{"compound": "Y5Al3C4", "space_group": "P4/mbm", "system": "r2SCAN structure", "method": "GGA-PBEsol", "mean Fermi velocity vF [×10⁵ m/s]": 2.99}
{"compound": "Ba7Al13", "space_group": "P-3m1", "system": "r2SCAN structure", "method": "GGA-PBEsol", "mean Fermi velocity vF [×10⁵ m/s]": 5.23}
{"compound": "SrAu2In2", "space_group": "Pnma", "system": "r2SCAN structure, axes b < a < c", "method": "LAK", "mean Fermi velocity vF [×10⁵ m/s]": 6.18}
{"compound": "ScNiP", "space_group": "Pnma", "system": "r2SCAN structure, axes b < a < c", "method": "GGA-PBEsol", "remark": "its Fermi surface is small, so slight doping could change this greatly", "mean Fermi velocity vF [×10⁵ m/s]": 2.82}
{"compound": "B2 YRh", "space_group": "Pm-3m", "system": "r2SCAN structure", "method": "r2SCAN with spin–orbit coupling", "mean Fermi velocity vF [×10⁵ m/s]": 6.13}
{"compound": "Ta3Al2C", "space_group": "P4132", "system": "r2SCAN structure", "method": "LAK", "mean Fermi velocity vF [×10⁵ m/s]": 3.45}
{"compound": "Sc2Rh5GaB2", "space_group": "P4/mbm", "system": "r2SCAN structure", "method": "HSE", "mean Fermi velocity vF [×10⁵ m/s]": 4.81}
{"compound": "fluorite-type PtSn2", "system": "r2SCAN structure", "method": "r²SCAN", "mean Fermi velocity vF [×10⁵ m/s]": 10.4}
{"compound": "Ba3Pb5", "space_group": "Cmcm", "system": "r2SCAN structure, axes b < a < c", "method": "LAK", "mean Fermi velocity vF [×10⁵ m/s]": 3.75}
{"compound": "LaOs4B4", "space_group": "P42/n", "system": "r2SCAN structure", "method": "r2SCAN with spin–orbit coupling", "mean Fermi velocity vF [×10⁵ m/s]": 1.78}
{"compound": "Sc3MgRu2", "space_group": "P4/mmm", "system": "r2SCAN structure", "method": "LAK", "mean Fermi velocity vF [×10⁵ m/s]": 5.41}
{"compound": "Mo3S3Br", "space_group": "R-3", "system": "r2SCAN structure", "method": "r²SCAN", "mean Fermi velocity vF [×10⁵ m/s]": 1.69}
{"compound": "LaPd2As2", "space_group": "I4/mmm", "system": "r2SCAN structure", "method": "LAK", "mean Fermi velocity vF [×10⁵ m/s]": 6.71}
{"compound": "La11Ni4In9", "space_group": "Cmmm", "system": "r2SCAN structure, axes c < a < b", "method": "r2SCAN with spin–orbit coupling", "mean Fermi velocity vF [×10⁵ m/s]": 3.13}
{"compound": "D024 HfPd3", "system": "r2SCAN structure", "method": "r²SCAN", "mean Fermi velocity vF [×10⁵ m/s]": 6.38}
{"compound": "Cr5B3", "space_group": "I4/mcm", "system": "r2SCAN structure", "method": "HSE", "mean Fermi velocity vF [×10⁵ m/s]": 4.07}
{"compound": "Ca5Pd6Ge6", "space_group": "Im-3m", "system": "r2SCAN structure", "method": "r2SCAN with spin–orbit coupling", "mean Fermi velocity vF [×10⁵ m/s]": 6.58}
{"compound": "RhZn13", "space_group": "C2/m", "system": "r2SCAN structure, axes c < b < a", "method": "HSE", "mean Fermi velocity vF [×10⁵ m/s]": 11.5}
{"compound": "TaNiB", "space_group": "Cmcm", "system": "r2SCAN structure, axes c < a < b", "method": "r²SCAN", "mean Fermi velocity vF [×10⁵ m/s]": 4.42}
{"compound": "Na2Au", "space_group": "I4/mcm", "system": "r2SCAN structure", "method": "HSE", "mean Fermi velocity vF [×10⁵ m/s]": 12.0}
{"compound": "orthorhombic tungsten diphosphide", "system": "r2SCAN structure, axes a < c < b", "method": "r2SCAN with spin–orbit coupling", "mean Fermi velocity vF [×10⁵ m/s]": 4.63}
{"compound": "ZrCuSn", "space_group": "Pnma", "system": "r2SCAN structure, axes b < a < c", "method": "GGA-PBEsol", "mean Fermi velocity vF [×10⁵ m/s]": 4.07}
{"compound": "La6Pd13Zn4", "space_group": "Im-3m", "system": "r2SCAN structure", "method": "GGA-PBEsol", "mean Fermi velocity vF [×10⁵ m/s]": 3.67}
{"compound": "C14 ReBe2", "system": "r2SCAN structure", "method": "r2SCAN with spin–orbit coupling", "mean Fermi velocity vF [×10⁵ m/s]": 6.05}
{"compound": "SrPdGe3", "space_group": "I4mm", "system": "r2SCAN structure", "method": "r2SCAN with spin–orbit coupling", "mean Fermi velocity vF [×10⁵ m/s]": 8.55}
{"compound": "Heusler ScNi2Sn", "space_group": "Fm-3m", "system": "r2SCAN structure", "method": "r2SCAN with spin–orbit coupling", "mean Fermi velocity vF [×10⁵ m/s]": 4.17}
{"compound": "Cu3SbSe4", "space_group": "I-42m", "system": "r2SCAN structure", "method": "GGA-PBEsol", "mean Fermi velocity vF [×10⁵ m/s]": 3.79}
{"compound": "ScAu4", "space_group": "I4/m", "system": "r2SCAN structure", "method": "HSE", "mean Fermi velocity vF [×10⁵ m/s]": 8.88}
{"compound": "LaAu", "space_group": "Cmcm", "system": "r2SCAN structure, axes a < c < b", "method": "r2SCAN with spin–orbit coupling", "mean Fermi velocity vF [×10⁵ m/s]": 5.27}
{"compound": "Heusler Ni2NbGa", "space_group": "Fm-3m", "system": "r2SCAN structure", "method": "HSE", "remark": "the lattice has imaginary phonons at 295 K in one or more functionals", "mean Fermi velocity vF [×10⁵ m/s]": 5.42}
{"compound": "Zr2Ga3", "space_group": "Fdd2", "system": "r2SCAN structure, axes c < a < b", "method": "r²SCAN", "mean Fermi velocity vF [×10⁵ m/s]": 4.37}
{"compound": "LiIrAl2", "space_group": "Fm-3m", "system": "r2SCAN structure", "method": "LAK", "mean Fermi velocity vF [×10⁵ m/s]": 9.11}